Simulation summary

* Sc5Ge2Te2 (Cmce), neutral Sc-on-Ge antisite, 36-atom cell, from the pure elements: DFT (PBEsol) defect formation energy 3.69 eV
* TaW3Mo4Ru4Pt4 (No. 71): DFT (PBEsol) ΔEf -0.24 eV/atom
* Rh4Ni2In2BC (No. 139): HSE03 computed VBM–CBM gap 0.00 eV
* Ba2SnTe3 (No. 164), (11-20) slab, film thickness 11.9 Å: HSE06 hybrid DFT electron affinity (EA) 2.55 eV
* Ni2SeS3 (No. 164), ultrathin sheet, number of layers: 1: MS1 ionization energy 5.57 eV
* Hf2Ti2VSe10, As replacing Se (next to 1 Hf and 2 Ti) in a sheet, doped with 10% arsenic: HSE06 hybrid DFT DOS within ~0.4 eV of EF 0.139 states/eV per atom, spin polarisation of the electronic states near the Fermi level 8.73 %, M_tot per cell 1.516 μ_B, highest spin magnetic moment among all atomic sites 1.809 μ_B
* Ca2NH (No. 227), neutral Ca vacancy, 32 atoms/cell: PBEsol+SOC M_tot per cell 2 μ_B, highest spin magnetic moment among all atomic sites 0.376 μ_B, maximum absolute m_orb over all atomic sites 0.001 μ_B
* Ni6SbTe2 (No. 107), (100) slab, film thickness 7.5 Å: HSE12 computed VBM–CBM gap 0.00 eV
* V4W5 (No. 12), (001) slab, film thickness 19.5 Å: r2SCAN+rVV10 work function φ 3.64 eV
* CaCu2GeSe4 (No. 121), (100) slab, film thickness 12.2 Å: HSE06 hybrid DFT computed Eg^dir 1.920 eV
* PtSnS (Pca21), (100) surface, 9.2 Å film: DFT (PBEsol) E_surf 1.11 J/m²
* VRu4Si3 (No. 123): BEEF-vdW total magnetic moment per atom 0.12 Bohr magnetons per atom
* Al5P2Sb3 (No. 119), (100) slab, film thickness 8.3 Å: HSE12s (remark: doubtful: it includes the strain energy of another functional's geometry) E_surf 0.68 J/m²
* beta-MoGe2 (No. 139), Pt replacing Ge, 1 out of 18: DFT (PBEsol) DOS within ~0.4 eV of EF 0.402 states/eV per atom
* Cd2SnO4 (No. 55), P replacing O (5-fold site), 1 out of 16: optB86b-vdW (remark: doubtful) M_tot per cell 0.499 μ_B, highest spin magnetic moment among all atomic sites 0.110 μ_B
* TiV3 (No. 63), (110) slab, film thickness 9.9 Å: r2SCAN meta-GGA ⟨dNN⟩ 2.452 Å, distance between the top and bottom atomic planes of the slab 8.767 Å, min. internuclear distance 2.222 Å
* LiCaGaN2 (No. 14), (010) slab, film thickness 3.4 Å: r2SCAN+D4 ionization energy 4.14 eV
* LiSr2CuO4 (No. 123), neutral Cu-on-Li antisite, 32 atoms/cell: DFT (PBEsol) (remark: doubtful) M_tot per cell 0.222 μ_B, highest spin magnetic moment among all atomic sites 0.083 μ_B
* Hf2SiAsTe2 (No. 115): DFT-LDA bulk elastic modulus 55 GPa
* Nb2PdSi2 (No. 127), (100) slab, film thickness 15.9 Å: r2SCAN meta-GGA work function φ 3.81 eV
* V2IrC (No. 194), neutral O interstitial, 32-atom simulation cell, with respect to the elemental phases: HSE06 hybrid DFT (remark: doubtful: it includes the strain energy of another functional's geometry) defect formation energy 0.91 eV
* TaWS3Se, P substituting for S (site 1 of 3) in a sheet, 1 in 18: r2SCAN meta-GGA a 3.305 Å, unit-cell parameter b 5.739 Å, thickness t measured between outermost atomic centres 3.262 Å, mean dopant-site bond length (CN = 3) 2.417 Å, change in the in-plane area per atom 0.278 %
* Hf3Fe4In (No. 12): HSEsol volume 14.6 A^3/atom
* Hf3TiC2N2 (C2/m), neutral Hf vacancy (site 4 of 4), 48-atom cell, from the pure elements: HSE06 hybrid DFT (remark: doubtful: it includes the strain energy of another functional's geometry) defect formation energy 1.99 eV
* Ga6Al2As7Sb (Pmm2), Se substituting for As (site 3 of 4), 1 in 14: HSE06 hybrid DFT computed largest energy gap near the Fermi level 1.130 eV, computed ε(lowest unoccupied) − ε(highest occupied) 0.000 eV
* La3NdS4F4 (No. 107): SevenNet-0 (machine-learned potential) ΔEf -3.08 eV/atom
* Ga5Ge (No. 65), (010) slab, film thickness 6.0 Å: HISS computed VBM–CBM gap 0.00 eV
* monoclinic In2Ge2O7, Sr replacing In, 1 out of 6: DSH computed largest energy gap near the Fermi level 3.211 eV, computed ε(lowest unoccupied) − ε(highest occupied) 1.230 eV, M_tot per cell 1 μ_B, highest spin magnetic moment among all atomic sites 0.340 μ_B; vs lab value: undoped In2Ge2O7 (C2/m): band gap = 4.43 eV
* La5Pd2Al (No. 69), In replacing Al, 1 out of 4: rev-vdW-DF2 DOS within ~0.4 eV of EF 1.191 states/eV per atom
* Mn3Pt5 (No. 10), neutral H interstitial, 32 atoms/cell: DFT (PBEsol) greatest distance moved by any host atom 0.070 Å
* Hf3Ti2S10, ultrathin sheet: DFT (PBEsol) ionization energy 6.04 eV
* TiRuZn (No. 107): LDA (VWN) computed ε(lowest unoccupied) − ε(highest occupied) 0.120 eV